Relaxed structures from a DFT study of these cases:
- a regular As-As bond with added H and F near the interface of Al2O3 on As-terminated In0.5Ga0.5As(001)
- a regular As-As bond near the interface of Al2O3 on As-terminated In0.5Ga0.5As(001)

They can include metastable forms and reference structures, such as a clean host or a free molecule. Learned potentials proposed many of the starting structures, and made any amorphous part.

A periodic cell (Al58As56FGa24H5In24O81, charge +1, net moment 1 μB), relaxed in HSE06:
249
Lattice="11.849 0 0 0 11.7451 0 -0.5169 -0.4714 31.2563" pbc="T T T"
As 0.908 0.7 0.227
As 4.128 4.677 0.197
As 7.963 2.075 0.289
As 8.112 7.72 0.274
As 10.631 4.774 0.38
H 5.231 5.699 0.424
As 0.637 6.446 0.505
As 3.451 9.301 0.641
As 9.596 9.662 0.648
In 5.785 8.689 1.538
In 11.788 2.712 1.558
Ga 2.638 11.425 1.594
In 5.699 2.889 1.679
Ga 8.52 11.71 1.74
Ga 8.991 5.879 1.839
Ga 2.607 5.666 1.889
In 11.676 8.558 1.878
As 4.102 1.248 2.994
As 10.088 1.33 3.094
As 7.37 4.359 3.09
As 4.187 7.137 3.145
As 7.252 10.122 3.187
As 1.409 4.059 3.275
As 1.384 10.075 3.281
As 10.13 7.219 3.492
Ga 8.683 2.767 4.54
Ga 2.841 2.66 4.648
Ga 2.805 8.574 4.632
In 5.656 11.606 4.608
In 11.581 11.554 4.641
In 11.717 5.583 4.742
In 5.705 5.663 4.657
Ga 8.644 8.685 4.737
As 7.326 1.29 6.042
As 1.418 1.22 6.089
As 4.176 4.135 6.125
As 10.036 4.15 6.108
As 1.458 7.112 6.125
As 7.284 7.153 6.125
As 4.133 10.079 6.089
As 10.045 10.105 6.168
In 11.676 2.7 7.547
Ga 8.686 5.664 7.532
In 5.772 2.697 7.593
Ga 2.796 5.623 7.554
In 5.714 8.63 7.585
In 11.671 8.575 7.561
Ga 2.765 11.501 7.56
Ga 8.672 11.58 7.557
As 4.161 1.204 9.023
As 10.076 1.247 9.02
As 1.412 4.179 9.016
As 7.356 4.201 9.03
As 4.143 7.1 9.012
As 10.061 7.097 9.015
As 1.42 10.035 9.036
As 7.331 10.092 9.028
Ga 2.795 2.694 10.436
Ga 8.733 2.727 10.463
In 11.635 5.61 10.485
In 5.742 5.66 10.471
Ga 2.773 8.533 10.476
Ga 8.694 8.588 10.452
In 5.758 11.525 10.532
In 11.672 11.515 10.47
As 1.414 1.268 11.911
As 4.197 4.122 11.909
As 1.385 7.071 11.939
As 7.314 7.132 11.946
As 4.198 9.959 11.931
As 10.092 10.02 11.914
As 7.371 1.298 11.953
As 10.093 4.109 11.994
Ga 2.82 11.492 13.241
Ga 8.778 -0.192 13.323
Ga 2.758 5.532 13.301
Ga 8.657 5.601 13.332
In -0.201 8.545 13.412
In -0.137 2.666 13.505
In 5.81 2.756 13.472
In 5.763 8.552 13.517
As 4.139 1.196 14.741
As 1.394 10.163 14.722
As 4.054 6.956 14.825
As 9.967 7.039 14.805
As 7.429 10.17 14.831
As 1.509 4.136 14.932
As 10.151 1.109 14.95
As 7.342 4.299 15.006
Ga 2.682 8.594 16.05
Ga 8.769 2.692 16.244
In -0.222 5.615 16.219
In 5.778 -0.091 16.261
Ga 8.819 8.696 16.259
Ga 2.781 2.467 16.377
In 5.538 5.599 16.541
In -0.079 11.415 16.557
As 4.702 9.476 17.337
As 0.684 7.807 17.411
As 6.592 7.881 17.514
As 10.668 3.649 17.587
H 8.454 0.262 17.807
As 2.072 0.552 17.773
As 7.386 1.338 17.79
As 4.528 3.47 17.776
As 10.655 9.366 17.872
H 1.104 7.535 18.838
H 4.333 9.639 18.799
F 9.797 5.623 19.209
Al 2.984 4.026 19.448
O 9.63 -0.183 19.766
Al -0.146 3.762 19.838
O 1.387 4.741 19.763
O 6.839 6.035 19.896
Al 6.82 8.007 19.968
Al 1.572 1.076 20.099
O 0.023 1.992 20.096
Al 7.473 1.846 20.239
Al 8.549 5.975 20.234
O 6.861 9.794 20.161
O 4.59 0.438 20.302
Al 10.393 1.123 20.542
O 9.142 2.443 20.521
Al 8.338 10.76 20.533
O 2.743 2.537 20.591
O 3.798 5.254 20.555
O 8.612 7.722 20.579
Al 4.494 2.062 20.732
O 6.1 2.888 20.716
Al 5.695 11.005 20.829
Al 5.423 5.875 20.934
O 7.196 0.288 21.057
Al 2.102 5.917 21.061
O 5.374 7.654 21.106
O 1.17 -0.1 21.31
O 2.609 7.597 21.434
O 11.087 4.007 21.522
O 0.381 6.471 21.627
O 8.685 5.071 21.727
Al 9.788 8.384 21.799
O -0.343 8.968 21.929
O 9.093 10.009 21.94
Al 9.327 3.429 22.031
Al 4.074 8.437 22.08
O 4.726 10.149 22.09
O 10.475 0.822 22.32
Al 1.059 7.917 22.431
Al 0.647 10.466 22.422
O 4.388 2.745 22.479
Al 6.154 3.423 22.476
O 1.957 4.818 22.501
O 6.187 5.233 22.45
Al 0.151 5.057 22.628
O 7.783 2.648 22.66
Al 2.705 3.279 22.799
Al 7.878 5.993 23.049
O 9.264 7.249 23.078
O 1.945 9.454 23.055
O 1.231 2.487 23.329
Al 9.726 10.986 23.265
Al 11.406 1.911 23.375
O 5.869 0.827 23.746
O 10.119 3.107 23.664
Al 4.773 11.057 23.666
O 4.087 7.789 23.759
O 11.404 10.829 23.856
Al 7.441 1.578 24.041
O 8.453 0.127 24.066
O 1.222 7.369 24.125
O 3.524 0.584 24.17
O 6.096 3.211 24.322
O 11.434 5.241 24.332
O 7.068 7.155 24.289
O 6.123 10.111 24.433
Al 4.625 2.005 24.474
O 8.281 4.919 24.467
O 3.222 3.361 24.634
Al 2.565 8.628 24.61
O 9.04 9.536 24.57
Al 8.789 7.82 24.703
Al 5.367 7.237 24.833
Al 9.95 4.362 24.935
O 3.753 10.03 24.896
O -0.041 1.472 25.047
Al 7.707 10.546 25.017
Al 1.519 2.447 25.239
Al 6.651 4.656 25.172
O 5.102 5.529 25.304
Al 0.809 6.142 25.348
Al -0.135 -0.213 25.449
Al 3.01 -0.238 25.722
O 7.865 1.732 25.845
Al 3.58 4.669 25.848
O 2.473 5.967 25.96
O 9.559 7.045 26.009
Al 5.316 9.904 26.049
O 1.348 10.793 25.959
O 2.446 1.363 26.314
O 4.928 2.028 26.289
O 0.997 3.757 26.252
O 5.311 8.146 26.353
O 2.221 8.493 26.356
O 10.308 0.105 26.518
O 9.852 3.5 26.469
Al 9.497 1.723 26.641
O 7.104 10.303 26.645
Al 6.533 2.364 26.831
O 6.787 4.123 26.807
O 0.291 6.759 26.933
O 4.408 11.173 26.916
Al 10.586 7.604 27.287
O 11.137 9.304 27.299
Al 1.126 9.606 27.375
O 3.498 3.902 27.481
Al 2.137 7.033 27.507
Al 3.486 2.083 27.577
Al 1.113 3.709 27.994
Al 10.621 10.877 28.025
Al 5.198 7.662 28.085
Al 9.69 3.752 28.348
O 3.827 6.572 28.279
Al 7.687 10.058 28.307
O 9.359 1.983 28.403
Al 6.749 4.894 28.391
O 6.581 6.626 28.446
O 8.4 8.506 28.411
O 0.467 11.181 28.381
O 6.884 2.056 28.487
O 1.846 2.176 28.644
O 11.358 4.149 28.68
O 1.681 5.344 28.717
O 1.762 8.493 28.685
Al 4.745 11.262 28.684
O 8.46 4.963 28.774
O 4.699 9.205 28.804
O 9.044 11.159 28.752
O 4.445 1.382 28.932
O 10.343 6.8 28.866
Al 3.611 4.935 29.005
Al 8.438 6.898 29.121
O 6.538 11.208 29.054
O 5.42 4.142 29.25
O 2.975 11.077 29.221
Al 7.989 0.84 29.254
Al 1.549 0.497 29.377
Al -0.084 5.77 29.356
Al 3.055 9.311 29.609
Al 5.648 2.402 29.753
H 9.503 9.391 30.476

A periodic cell (Al58As56FGa24H5In24O81), relaxed in HSE06:
249
Lattice="11.849 0 0 0 11.7451 0 -0.5169 -0.4714 31.2563" pbc="T T T"
As 0.905 0.72 0.208
As 4.168 4.736 0.208
As 7.986 2.103 0.256
As 8.112 7.738 0.273
As 10.649 4.834 0.399
H 5.269 5.764 0.417
As 0.66 6.496 0.499
As 3.446 9.323 0.621
As 9.586 9.689 0.652
In 11.805 2.751 1.541
In 5.779 8.727 1.536
Ga 2.641 11.459 1.572
Ga 8.52 0.011 1.733
In 5.716 2.938 1.657
Ga 2.623 5.728 1.885
Ga 8.996 5.93 1.853
In 11.682 8.605 1.867
As 4.097 1.307 2.971
As 10.084 1.392 3.088
As 7.37 4.411 3.086
As 4.182 7.202 3.163
As 7.233 10.183 3.182
As 1.408 4.12 3.267
As 1.379 10.134 3.27
As 10.13 7.286 3.495
Ga 8.677 2.834 4.543
Ga 2.837 2.724 4.637
Ga 2.788 8.648 4.64
In 11.577 11.618 4.632
In 5.634 11.673 4.603
In 11.709 5.642 4.742
In 5.704 5.718 4.657
Ga 8.635 8.756 4.73
As 7.294 1.373 6.035
As 1.4 1.299 6.083
As 4.155 4.21 6.12
As 10.006 4.237 6.119
As 1.427 7.198 6.124
As 7.265 7.233 6.12
As 4.095 10.175 6.1
As 10.022 10.188 6.16
Ga 8.638 -0.079 7.544
In 11.653 2.778 7.54
Ga 2.774 5.716 7.541
In 5.745 2.784 7.602
Ga 8.653 5.759 7.558
In 5.683 8.715 7.569
In 11.639 8.665 7.57
Ga 2.73 11.605 7.591
As 10.033 1.339 9.001
As 1.375 4.288 8.99
As 4.11 7.198 8.998
As 10.014 7.218 9.037
As 7.277 10.196 9.008
As 4.115 1.334 9.055
As 7.299 4.304 9.053
As 1.364 10.141 9.057
In 5.716 -0.119 10.533
In 11.592 -0.129 10.497
Ga 8.698 2.818 10.456
Ga 2.747 2.858 10.463
In 11.598 5.705 10.473
In 5.676 5.772 10.507
Ga 2.742 8.633 10.469
Ga 8.62 8.72 10.47
As 1.325 1.433 11.88
As 7.33 1.404 11.948
As 1.346 7.168 11.918
As 4.144 10.072 11.919
As 10.042 4.222 11.973
As 4.09 4.312 11.991
As 7.262 7.247 11.96
As 9.962 10.182 11.956
Ga 2.736 -0.099 13.165
Ga 8.614 5.704 13.338
In 11.538 8.611 13.312
In 5.785 2.903 13.425
Ga 8.662 -0.032 13.457
In -0.205 2.812 13.52
Ga 2.667 5.744 13.457
In 5.711 8.681 13.531
As 1.226 10.296 14.519
As 4.143 1.291 14.606
As 9.993 7.087 14.78
As 3.969 7.24 14.933
As 7.348 10.243 14.921
As 7.286 4.41 14.985
As 10.06 1.384 15.059
As 1.356 4.265 15.058
Ga 2.631 9.041 16.027
Ga 2.863 2.6 16.212
Ga 8.837 8.699 16.229
In 5.541 -0.121 16.296
In -0.225 11.44 16.379
Ga 8.651 2.932 16.458
In 5.487 5.73 16.476
In 11.514 5.764 16.463
H 5.892 8.858 17.191
As 0.699 8.009 17.349
As 6.869 7.741 17.488
As 1.967 0.639 17.606
As 4.575 3.549 17.643
H 8.387 0.308 17.682
As 3.593 10.541 17.701
As 7.285 1.352 17.754
As 10.619 9.474 17.823
As 10.03 4.461 18.235
H 1.146 7.811 18.781
Al 3.09 3.913 19.425
O 9.587 -0.27 19.754
O 1.476 4.611 19.753
O 6.932 5.811 19.817
O 0.038 1.902 19.88
Al -0.097 3.698 19.864
Al 1.625 0.99 20.023
Al 8.683 5.656 19.982
Al 6.972 7.786 19.95
O 6.947 9.566 20.11
Al 7.458 1.663 20.216
F 4.318 9.24 20.161
O 4.492 0.249 20.341
O 2.823 2.385 20.438
O 8.822 7.433 20.399
Al 10.424 1.017 20.482
O 9.136 2.295 20.518
Al 8.296 10.641 20.516
O 3.894 5.102 20.562
O 6.074 2.695 20.748
Al 5.497 10.621 20.653
Al 4.493 1.837 20.847
Al 5.55 5.679 20.909
O 7.093 0.104 20.955
Al 2.195 5.788 21.05
O 1.147 -0.174 21.209
O 5.635 7.41 21.208
O 2.682 7.453 21.404
O 11.218 3.785 21.593
O 8.819 4.918 21.612
O 0.432 6.339 21.586
Al 9.86 8.214 21.666
Al 4.218 8.389 21.839
O -0.286 8.847 21.824
O 9.134 9.837 21.873
Al 9.373 3.265 22.02
O 4.908 10.048 22.244
O 10.554 0.746 22.262
Al 1.14 7.823 22.349
Al 0.662 10.37 22.332
O 6.309 5.039 22.419
O 4.378 2.618 22.526
Al 6.194 3.251 22.494
O 2.026 4.728 22.518
Al 0.221 4.956 22.628
O 7.83 2.515 22.671
Al 7.965 5.84 22.918
Al 2.766 3.236 22.952
O 9.276 7.145 22.993
O 1.958 9.394 22.991
Al 9.739 10.782 23.232
Al 11.459 1.828 23.338
O 1.3 2.389 23.374
O 10.149 2.982 23.681
O 4.133 7.746 23.66
Al 4.89 10.99 23.7
O 5.954 0.774 23.813
O 11.424 10.696 23.798
Al 7.55 1.454 24.048
O 8.544 -0.001 24.071
O 1.272 7.296 24.053
O 3.609 0.514 24.205
O 6.124 3.172 24.341
O -0.362 5.156 24.322
O 7.097 6.965 24.271
O 8.364 4.823 24.388
Al 4.696 1.931 24.521
Al 2.648 8.569 24.507
O 9.072 9.4 24.537
O 6.209 10.044 24.508
Al 8.802 7.676 24.634
O 3.27 3.287 24.706
Al 5.381 7.195 24.754
Al 10.001 4.271 24.906
O 3.813 9.957 24.914
O -0.021 1.351 25.019
Al 6.694 4.684 25.086
Al 7.794 10.444 25.069
Al 1.527 2.318 25.288
O 5.102 5.491 25.273
Al 0.829 6.139 25.302
Al -0.123 -0.338 25.391
Al 3.064 -0.324 25.722
O 7.95 1.668 25.829
Al 3.629 4.622 25.865
O 1.378 10.725 25.932
O 2.456 5.86 25.953
O 9.583 6.968 25.977
Al 5.37 9.829 26.074
O 2.496 1.263 26.35
O 4.987 1.979 26.325
O 0.985 3.6 26.301
O 5.362 8.065 26.321
O 2.243 8.403 26.274
O 10.347 0.011 26.503
O 9.902 3.443 26.461
Al 9.582 1.654 26.616
O 6.848 4.128 26.74
O 7.185 10.227 26.696
Al 6.611 2.365 26.765
O 0.31 6.713 26.902
O 4.471 11.11 26.931
Al 10.599 7.543 27.259
O 11.172 9.239 27.273
Al 1.164 9.52 27.311
O 3.529 3.845 27.492
Al 2.17 6.97 27.457
Al 3.54 2.025 27.584
Al 1.143 3.632 28.021
Al 5.241 7.596 28.049
Al 10.675 10.811 28.017
O 3.864 6.508 28.234
Al 9.732 3.7 28.313
Al 6.794 4.85 28.346
O 9.43 1.922 28.384
O 6.955 2.032 28.429
O 6.632 6.582 28.443
O 8.474 8.455 28.439
Al 7.749 10.004 28.351
O 0.521 11.1 28.38
O 1.829 8.44 28.629
O 1.904 2.116 28.672
O -0.461 4.083 28.716
O 1.706 5.287 28.718
Al 4.807 11.231 28.689
O 8.498 4.901 28.766
O 10.377 6.735 28.844
O 4.753 9.135 28.79
O 9.108 11.113 28.771
O 4.508 1.338 28.944
Al 3.644 4.891 28.994
Al 8.48 6.839 29.123
O 6.598 11.172 29.079
Al 8.053 0.815 29.221
O 5.469 4.101 29.224
O 3.036 11.036 29.224
Al 1.592 0.434 29.364
Al -0.052 5.719 29.351
Al 3.102 9.265 29.571
Al 5.732 2.366 29.702
H 9.492 9.419 30.481

A periodic cell (Al58As56FGa24H5In24O81), relaxed in HSE06:
249
Lattice="11.849 0 0 0 11.7451 0 -0.5169 -0.4714 31.2563" pbc="T T T"
As 0.925 0.732 0.232
As 7.975 2.097 0.22
As 4.178 4.731 0.204
As 8.131 7.753 0.271
As 10.676 4.847 0.388
H 5.28 5.762 0.389
As 0.684 6.511 0.481
As 9.615 9.7 0.636
As 3.477 9.351 0.656
In 5.813 8.738 1.548
In -0.023 2.771 1.55
Ga 2.671 11.486 1.596
Ga 8.546 0.017 1.726
In 5.746 2.947 1.658
Ga 9.028 5.94 1.849
Ga 2.645 5.737 1.883
In 11.717 8.62 1.86
As 4.138 1.318 2.988
As 10.109 1.399 3.088
As 7.407 4.417 3.086
As 4.216 7.204 3.164
As 7.275 10.189 3.19
As 1.44 4.131 3.274
As 1.41 10.142 3.281
As 10.17 7.294 3.488
In 5.679 -0.067 4.618
Ga 2.876 2.735 4.647
Ga 8.714 2.84 4.554
Ga 2.829 8.654 4.649
In 11.61 11.629 4.64
In 5.746 5.725 4.662
Ga 8.682 8.759 4.737
In 11.746 5.656 4.752
As 1.447 1.3 6.09
As 7.343 1.373 6.051
As 4.205 4.212 6.129
As 10.055 4.238 6.13
As 1.477 7.199 6.138
As 7.321 7.228 6.125
As 4.146 10.171 6.114
As 10.072 10.187 6.17
Ga 8.696 -0.082 7.56
In 5.796 2.786 7.618
In 11.71 2.783 7.554
Ga 2.83 5.714 7.557
Ga 8.708 5.758 7.578
In 5.748 8.71 7.581
In 11.695 8.669 7.588
Ga 2.782 11.605 7.605
As 10.099 1.332 9.014
As 1.439 4.28 9.011
As 4.184 7.185 9.01
As 7.349 10.182 9.024
As 4.173 1.329 9.072
As 7.358 4.298 9.071
As 10.081 7.212 9.059
As 1.426 10.137 9.078
In 5.786 -0.13 10.54
In 11.657 -0.13 10.523
Ga 2.809 2.849 10.494
Ga 8.767 2.811 10.469
In -0.173 5.705 10.501
In 5.735 5.755 10.54
Ga 2.828 8.627 10.476
Ga 8.694 8.711 10.502
As 1.401 1.414 11.92
As 1.466 7.146 11.93
As 4.222 10.065 11.934
As 7.404 1.386 11.952
As 10.118 4.208 11.984
As 4.16 4.284 12.037
As 7.33 7.232 11.982
As 10.044 10.171 11.994
Ga 2.826 -0.113 13.205
In -0.16 8.62 13.307
Ga 8.688 5.686 13.353
Ga 8.732 -0.03 13.483
In -0.131 2.809 13.549
In 5.857 2.854 13.454
Ga 2.758 5.728 13.523
In 5.779 8.665 13.55
As 1.371 10.266 14.586
As 4.231 1.246 14.681
As 10.139 7.073 14.72
As 7.398 10.243 14.937
As 7.356 4.366 14.983
As 4.064 7.24 15.003
As 10.136 1.371 15.083
As 1.428 4.243 15.113
Ga 9.016 8.751 16.096
Ga 2.708 8.988 16.159
Ga 2.953 2.577 16.275
In 5.589 -0.195 16.395
In -0.112 11.444 16.386
Ga 8.73 2.923 16.484
In 11.529 5.723 16.498
In 5.633 5.758 16.511
As 7.392 7.513 17.436
As 0.739 7.97 17.391
H 8.422 0.295 17.711
As 2.062 0.613 17.693
As 4.61 3.593 17.732
As 7.323 1.34 17.769
H 8.416 6.452 17.81
As 10.696 9.495 17.791
As 3.668 10.474 17.871
As 9.992 4.422 18.232
H 1.155 7.798 18.835
F 4.749 7.865 18.8
Al 3.039 3.994 19.435
Al 6.245 7.919 19.618
O 9.559 11.434 19.738
Al -0.148 3.694 19.849
O 1.41 4.655 19.764
O 0.017 1.887 19.92
Al 8.618 5.863 19.931
O 6.818 6.129 19.952
Al 1.617 1.02 20.076
O 6.761 9.603 20.05
Al 7.472 1.665 20.223
O 9.333 7.388 20.27
O 4.538 0.358 20.35
Al 10.394 0.978 20.474
O 9.141 2.269 20.522
O 2.773 2.461 20.49
Al 8.292 10.525 20.458
O 3.815 5.159 20.612
O 6.106 2.731 20.735
Al 5.627 10.854 20.749
Al 4.486 1.971 20.779
O 7.161 0.081 21.002
Al 5.424 5.833 21.013
Al 2.107 5.832 21.067
O 1.223 -0.149 21.286
O 5.327 7.565 21.279
O 8.688 4.932 21.525
O 2.58 7.503 21.451
O 11.15 3.834 21.563
Al 9.947 8.172 21.647
O 0.364 6.375 21.658
O 9.116 9.779 21.842
O -0.257 8.91 21.889
Al 9.329 3.322 21.97
Al 4.009 8.381 22.119
O 4.696 10.079 22.089
O 10.553 0.673 22.247
O 6.231 5.105 22.449
Al 1.073 7.833 22.437
Al 0.698 10.396 22.386
O 4.37 2.675 22.494
Al 6.179 3.305 22.472
O 1.969 4.759 22.529
O 7.801 2.536 22.647
Al 0.164 4.951 22.636
Al 2.724 3.246 22.878
Al 7.937 5.855 22.879
O 9.23 7.142 22.98
O 2.001 9.386 23.041
Al 9.734 10.768 23.182
Al 11.426 1.804 23.311
O 1.253 2.409 23.325
O 10.122 2.971 23.631
Al 4.786 10.996 23.642
O 5.897 0.763 23.753
O 4.042 7.723 23.805
O 11.413 10.691 23.823
O 8.495 -0.019 23.994
Al 7.506 1.444 23.998
O 3.55 0.53 24.174
O 1.184 7.348 24.153
O 6.1 3.174 24.318
O 8.339 4.816 24.341
O 11.444 5.148 24.331
O 7.058 6.948 24.313
O 6.129 10.021 24.404
Al 4.656 1.95 24.474
O 9.032 9.391 24.508
Al 8.78 7.667 24.624
Al 2.563 8.579 24.626
O 3.222 3.297 24.663
Al 5.354 7.175 24.828
Al 9.96 4.245 24.872
O 3.765 9.977 24.901
O -0.029 1.358 24.995
Al 7.727 10.427 24.966
Al 6.672 4.698 25.058
Al 1.505 2.349 25.244
O 5.065 5.475 25.295
Al 0.777 6.104 25.35
Al -0.139 -0.325 25.399
Al 3.026 -0.299 25.718
O 7.91 1.652 25.784
Al 3.573 4.619 25.85
O 1.356 10.722 25.95
O 2.431 5.888 25.967
O 9.573 6.974 25.968
Al 5.332 9.85 26.027
O 2.456 1.288 26.325
O 4.946 1.989 26.285
O 0.974 3.641 26.266
O 5.332 8.095 26.348
O 9.866 3.429 26.43
O 2.233 8.429 26.373
O 10.326 0.027 26.49
Al 9.53 1.649 26.597
O 7.131 10.246 26.607
Al 6.576 2.369 26.721
O 6.841 4.131 26.71
O 0.276 6.706 26.949
O 4.435 11.119 26.907
Al 10.561 7.558 27.266
O 11.146 9.249 27.287
Al 1.135 9.545 27.378
O 3.49 3.848 27.48
Al 2.132 6.967 27.512
Al 3.508 2.03 27.565
Al 1.12 3.647 27.997
Al 10.636 10.825 28.004
Al 5.206 7.614 28.075
Al 9.699 3.701 28.284
Al 6.769 4.852 28.319
O 3.836 6.519 28.262
Al 7.707 10.012 28.27
O 9.387 1.925 28.362
O 6.913 2.024 28.385
O 6.595 6.583 28.445
O 8.423 8.459 28.379
O 0.476 11.119 28.391
O 1.865 2.125 28.651
O 11.356 4.099 28.673
O 8.47 4.903 28.746
O 1.684 5.29 28.714
O 1.771 8.439 28.698
O 9.059 11.114 28.726
Al 4.764 11.219 28.669
O 4.71 9.153 28.807
O 4.47 1.335 28.922
O 10.329 6.754 28.852
Al 3.628 4.886 28.991
O 6.561 11.167 29.02
Al 8.441 6.855 29.111
Al 8.004 0.809 29.187
O 5.444 4.095 29.191
O 2.988 11.036 29.201
Al -0.093 5.73 29.332
Al 1.561 0.452 29.367
Al 3.066 9.274 29.604
Al 5.704 2.36 29.673
H 9.508 9.429 30.46
